LaFCl2 (P63/mmc) by PBEsol+D3(BJ) (remark: doubtful: it relaxed to a cell whose proportions differ from the given one's by over 8%) -> E_f -3.3 eV per atom
Ta₂Si₆C₇Ge (R3m) by r2SCAN -> E_f 0.0 eV per atom
AuAg₂InSn₄ (P3̄m1) by r2SCAN -> E_f 0.0 eV per atom
PdS₂Br₆ (P1̄) by SevenNet-0+D3(BJ) (machine-learned potential) -> E_f -0.4 eV per atom
BaPtBiO₆ (P312) by PBEsol -> E_f -1.3 eV per atom
Ba₂GaSnP (P2₁/m) by SevenNet-0 (machine-learned potential) -> E_f -0.9 eV per atom
PtNiSi (P4/nmm) by RPA@r²SCAN -> E_f -0.6 eV per atom
In3Ga3P2As4 (P3m1) by r2SCAN -> E_f -0.4 eV per atom